Q: What does RPBE ΔSCF on r2SCAN+rVV10 geometries give for a C atom (in C3H9Si; bonded to 3 H and Si; one of 3 alike) of the adsorbed product of the step N-H* + SiMe3(NMe2) → N-SiMe3* + HNMe2 on θ-TaN(0001), with a full layer of NH in the places of the next N (coverage 1.12 per nm²) (remark: not checked against measurements; an idealized termination; the program warned about the relaxation's electronic state; the slab is probably too thin, so it may be 0.4 eV off; the product may have lower forms; the hole is probably overscreened in this small cell)?
A: The core-level C 1s binding-energy shift (relative to C bonded to 3 H and Si in gaseous SiMe3(NMe2), after adding the adsorbate-free surface's work function) is -2.29 eV.

Task: estimate the r2SCAN ΔSCF on r2SCAN+rVV10 geometries result for a C atom (in C2H5Al; bonded to 2 H, C and Al) of reacted AlEt3 (split into C2H5Al (on Pt) and 2 × C2H5 (on Pt)) on bare Pt(111) surface (areal coverage of 0.94 per square nanometer) (remark: not checked against measurements; other products may be lower).
Answer: core-level C 1s binding-energy shift (relative to C bonded to 2 H, C and Al in gaseous AlEt3, after adding the adsorbate-free surface's work function) -0.25 eV, initial-state part of the C 1s shift (relative to C bonded to 2 H, C and Al in gaseous AlEt3, after adding the adsorbate-free surface's work function) 1.68 eV and final-state (screening) part of the C 1s shift (relative to C bonded to 2 H, C and Al in gaseous AlEt3, after adding the adsorbate-free surface's work function) -1.93 eV

Task: estimate the PBEsol ΔSCF on HSE06 geometries result for a C atom (bonded to 4 Si at 1.87 to 1.88 Å; 3.2 Å from the defect's centre; 3.8 Å into the 4H-SiC from the interface at the Si face (0001) of 4H-SiC) at a C vacancy (charge 0; 6.4 Å into the 4H-SiC from the interface at the Si face (0001) of 4H-SiC) in a stack of SiO2 on the polar faces of 4H-SiC (remark: atoms' shifts narrowly missed their lab check; one small model of the interface).
Answer: core-level C 1s binding-energy shift (relative to the same atom without the defect) -0.11 eV, initial-state part of the C 1s shift (relative to the same atom without the defect) -0.04 eV and final-state (screening) part of the C 1s shift (relative to the same atom without the defect) -0.07 eV

Task: estimate the PBEsol ΔSCF on r2SCAN+rVV10 geometries result for a C atom (in C8H10O2Ru; bonded to O and Ru; one of 2 alike) of the adsorbed product of the step Ru(dmbd)(CO)3 → Ru(dmbd)(CO)2* + CO (dmbd = 2,3-dimethylbutadiene) on hydroxylated (-111) surface of monoclinic HfO2 with 2.3 terminal and 2.3 bridging OH groups per nm² (areal coverage of 0.76 per square nanometer) (remark: not checked against measurements; the product may have lower forms).
Answer: core-level C 1s binding-energy shift (relative to C bonded to O and Ru in gaseous Ru(dmbd)(CO)3) -1.19 eV

Task: estimate the RPBE ΔSCF on r2SCAN+rVV10 geometries result for a C atom (bonded to H, 2 C and Pt, and to W of the surface) of intact adsorbed Pt(MeCp)Me3 on bare W(110) (coverage 0.88 per nm²) (remark: not checked against measurements; partly dissociated, with a bond stretched by over 18%; at best metastable, as a reacted form is lower).
Answer: core-level C 1s binding-energy shift (relative to C bonded to H, 2 C and Pt in gaseous Pt(MeCp)Me3, 1.41, 1.43 and 2.33 Å from its heavy neighbours, after adding the adsorbate-free surface's work function) -1.25 eV

Task: estimate the r2SCAN ΔSCF on r2SCAN+rVV10 geometries result for a C atom (bonded to 2 F and C) of intact adsorbed hexafluorobutadiene on clean (-111) face of ZrO2 in the monoclinic phase (areal coverage of 0.75 per square nanometer) (remark: not checked against measurements; at best metastable, as a reacted form is lower).
Answer: core-level C 1s binding-energy shift (relative to C bonded to 2 F and C in gaseous C4F6) -1.48 eV, initial-state part of the C 1s shift (relative to C bonded to 2 F and C in gaseous C4F6) -0.15 eV and final-state (screening) part of the C 1s shift (relative to C bonded to 2 F and C in gaseous C4F6) -1.33 eV

Q: What does RPBE ΔSCF on r2SCAN+rVV10 geometries give for a C atom (bonded to H and 2 C, and to Ir of the surface; one of 5 alike) of intact adsorbed aniline on bare Ir(111) surface (areal coverage of 0.98 per square nanometer) (remark: not checked against measurements)?
A: The core-level C 1s binding-energy shift (relative to C bonded to H and 2 C in gaseous aniline, a mean over 5 such atoms, after adding the adsorbate-free surface's work function) is -0.05 eV.

Task: estimate the HSE06 ΔSCF on r2SCAN+rVV10 geometries result for a C atom (in CH4GaO; bonded to 3 H and Ga) of the adsorbed product of the step O-GaMe2* + H2O → O-GaMe(OH)* + CH4 (earlier: GaMe3 binds at O-H and loses Me as CH4) on hydroxylated wurtzite ZnO(0001) (5.6 bridging OH/nm²) (areal coverage of 0.92 per square nanometer) (remark: not checked against measurements; the slab has an unscreened polarization field; the product may have lower forms).
Answer: core-level C 1s binding-energy shift (relative to C bonded to 3 H and Ga in gaseous GaMe3) -2.03 eV

Q: What does RPBE ΔSCF on r2SCAN+rVV10 geometries give for a C atom (bonded to 3 H and C) of intact adsorbed BuNH2 on bare Co(0001) surface (areal coverage of 1.19 per square nanometer) (remark: not checked against measurements; the hole is probably overscreened in this small cell)?
A: The core-level C 1s binding-energy shift (relative to C bonded to 3 H and C in gaseous BuNH2, after adding the adsorbate-free surface's work function) is -0.87 eV.

Task: estimate the HSE06 ΔSCF on r2SCAN+rVV10 geometries result for a C atom (in C4F5; bonded to 2 F and C, and to Ga of the surface) of reacted hexafluorobutadiene (split into F (on Ga) and C4F5 (on Ga and O)) on bare β-Ga2O3(010) (coverage 0.73 per nm²) (remark: not checked against measurements; the surface is metastable, as it has a lower form; other products may be lower).
Answer: core-level C 1s binding-energy shift (relative to C bonded to 2 F and C in gaseous C4F6) -2.27 eV

Task: estimate the PBEsol ΔSCF on r2SCAN+rVV10 geometries result for a C atom (in C2H5O; bonded to 2 H, O and C) of reacted EtOH (split into C2H5O (on Y) and H (on O)) on C-type (bixbyite) Y2O3(111) without adsorbates (areal coverage of 0.52 per square nanometer) (remark: not checked against measurements; other products may be lower).
Answer: core-level C 1s binding-energy shift (relative to C bonded to 2 H, O and C in gaseous EtOH) -1.12 eV

Q: What does PBEsol ΔSCF on r2SCAN+rVV10 geometries give for a C atom (in C12H31MoN4; bonded to 3 H and N; C-N 1.47 Å; one of 2 alike) of reacted Mo(NtBu)2(NMe2)2 (turned into C12H31MoN4 (with H from the slab, on O)) on silicon (100) surface (2×1) whose dimers each carry one hydrogen atom and one OH group, with all the groups on the same side of the row (areal coverage of 0.42 per square nanometer) (remark: not checked against measurements; the surface is metastable, as it has a lower form; other products may be lower)?
A: The core-level C 1s binding-energy shift (relative to C bonded to 3 H and N in gaseous Mo(NtBu)2(NMe2)2) is -0.88 eV.